V2FeO4 in Fd-3m, No. 227 by LAK → ΔE_f -2.42 eV per atom
Sr2Co2O5 in Ima2 by LDA → ΔE_f -2.11 eV per atom
2H-WSe2 in P63/mmc, No. 194 by HSEsol → calculated bandgap 1.60 eV [experimental value: band gap = 1.2 eV (indirect)]
half-Heusler CoHfSb by vdW-DF3-opt2 → bulk modulus K 149 GPa